First-principles data

We ran r²SCAN+rVV10 on the etch step HF(g) → F (on 1 Ta) + H (on 1 C) (HF breaking its H-F bond) on bare TaC(100) (1.29 nm² cell) and found that its Bader charge of the reacting Ta at the TS is 2.12 e, its Bader charge of the reacting C at the TS is -1.91 e, its Bader charge of the reacting F at the TS is -0.75 e and its Bader charge of the reacting H at the TS is 0.54 e. We ran r²SCAN+rVV10 on the etch step SF6(g) → 3 F (each on 1 Ta) + SF3 (near the surface, with no covalent bond to it), where the SF3 is held as a cation (SF6 breaking its S-F bond) on Ta-terminated θ-TaN(0001) surface, free of adsorbates (0.89 nm² slab cell) (remark: the surface is metastable, as it has a lower form) and found that its Bader charge of the reacting Ta at the TS is 0.94 e, its Bader charge of the reacting S at the TS is 3.72 e and its Bader charge of the reacting F at the TS is -0.64 e.